First-principles data

Formula; Symmetry; Functional; Formation enthalpy [eV/atom]; expt.
VSO3F; P21/c, monoclinic; PBE+U; -2.2; -
hexagonal WSi2; P6422; PET-OMat-S (machine-learned potential); -0.3; WSi2 (I4/mmm): formation enthalpy = -92.885 kJ/mol